DFT results

We ran r2SCAN+U on CdMn7O12 (Im-3) and found that its unscreened plasma frequency is 2.78 eV, its RMS Fermi velocity is 4.92 ×10⁵ m/s, its ρ·λ is 31.6 ×10⁻¹⁶ Ω m² and its spin polarisation of the current is 100 %.

We ran r2SCAN+rVV10 on Cl$_{6}$MgSrTl$_{2}$ (R-3) and found that its electron effective mass m* is 0.82 m_0.

When As$_{3}$Ba$_{2}$Pt$_{7}$Sc (I-4m2) is calculated with DFT-r2SCAN, the wavelength at the reflectance minimum is 520 nm and the reflectivity at the dip is 41 %.

We ran DFT-r2SCAN on Ca$_{3}$NSb (P6$_{3}$/mmc) and found that its energy above hull (E$_{hull}$) is 70 meV per atom, its cohesive energy is 3.95 eV atom⁻¹, its theoretical density is 3.53 g cm⁻³ and its energy of formation including the spin-orbit interaction is -1.228 eV atom⁻¹.

When Ag$_{4}$Al$_{4}$Ca (I4/m) is calculated with DFT-r2SCAN, the reflectivity at 450 nm is 59 %, the reflectivity at 550 nm is 64 %, the reflectivity at 633 nm is 62 % and the reflectivity at 650 nm is 62 %.

When Ca6As2PCl3 (C2/m) is calculated with r2SCAN+rVV10, the Ca–P nearest-neighbor distance is 2.81 angstrom, the Ca–As nearest-neighbor distance is 2.86 angstrom and the Ca–Cl nearest-neighbor distance is 3.04 angstrom.

When Se$_{8}$TiV$_{3}$ (R-3m) is calculated with r2SCAN+rVV10, the worst-axis ρ$_{0λ}$ is 436 ×10⁻¹⁶ Ω m² and the spin polarisation of the current is -33 %.

We ran DFT-r2SCAN on Au$_{3}$Ga$_{2}$Mg$_{3}$ (C2/m) and found that its cell volume per atom is 17.6 Å³ per atom.

When Li2NpCl6 (P42/mnm) is calculated with r2SCAN shifted to the HSE06 gap, the threshold energy for direct absorption of 1 per micrometer is 4.32 eV, the calculated onset energy in excess of the band gap E$_{g}$ is 0.85 eV, the threshold energy for direct absorption of 10 per micrometer is 4.67 eV, the direct-transition absorption coefficient α(589 nm) is 0.00 per μm and the ideal solar cell efficiency η (thickness L = 0.5 μm, direct absorption) is 0.3 %.

When Mg8RuCu2 (Immm) is calculated with DFT-r2SCAN, the principal EFG component V$_{zz}$ at the Ru site is -4.82 ×10²¹ V/m², the Ru quadrupolar asymmetry parameter η$_{Q}$ is 0.54, the Ru quadrupolar coupling constant C$_{Q}$ (absolute value) is 53.6 MHz, the highest-frequency Ru NQR line is 15.3 MHz, the principal EFG component V$_{zz}$ at the Cu site is 1.01 ×10²¹ V/m² and the Cu quadrupolar asymmetry parameter η$_{Q}$ is 0.19.

When Cu$_{2}$NbNi$_{5}$ (I4/mmm) is calculated with DFT-r2SCAN, the compression modulus is 208 GPa.

We ran DFT-r2SCAN on Al$_{5}$BaCu$_{2}$ (Immm) and found that its reflectivity at 450 nm is 64 %, its reflectivity at 550 nm is 63 %, its reflectivity at 633 nm is 61 % and its reflectivity at 650 nm is 61 %.

When Cl$_{6}$HgPdRb$_{2}$ (I4/mmm) is calculated with r2SCAN+rVV10, the m$_{h}$* (ab plane) is 1.7 m_0 and the m$_{h}$* along c is 0.52 m_0.

We ran DFT-r2SCAN on La$_{2}$O$_{13}$P$_{4}$ (C2/c) and found that its energy above hull (E$_{hull}$) is 10 meV per atom, its cohesive energy is 5.97 eV atom⁻¹ and its theoretical density is 3.67 g cm⁻³.

When Cs2SnO2 (P212121) is calculated with r2SCAN+rVV10, the n(O 2p) per atom summed over filled states is 5.2 and the VBM-referenced center of mass of the occupied O 2p partial DOS is -2.22 eV.

When CuPaRbTe$_{4}$ (P2$_{1}$/m) is calculated with DFT-HSE06, the calculated band gap is 0.00 eV.